Simulation summary

MS2 predicts that SnC (space group F-43m) (on the lattice of TiC) has an electron effective mass of 0.31 m_0.

r²SCAN+D3(BJ) gives bismuth monobromide (space group C2/m) an electron effective mass of 0.22 m_0.

DFT-PBE predicts that GeScSbS4 (space group I-4m2) (remark: doubtful: the gap is so narrow that the bands may be inverted) has an electron effective mass of 0.67 m_0.

AM05 gives ordered PbS0.2Te0.8 (space group I4/mmm) (-1% equibiaxial strain in (001)) an electron effective mass of 0.17 m_0.

DFT-PBE gives SnSiC2 (space group P3m1) (+2.4% biaxial strain in the (0001) plane) an electron effective mass of 0.39 m_0.

DFT-PBEsol predicts that AlBaBO3F2 (space group P-62c) (-1.5% equibiaxial strain in (0001)) has an electron effective mass of 0.45 m_0.

vdW-DF gives barium calcium tungstate (space group I4/m) (-3% equibiaxial strain in (110)) (remark: doubtful) an electron effective mass of 0.91 m_0.

optB88-vdW predicts that Hf4ZrSe10 (space group P-3m1) (+2.4% biaxial strain in the (0001) plane) has an electron effective mass of 0.56 m_0.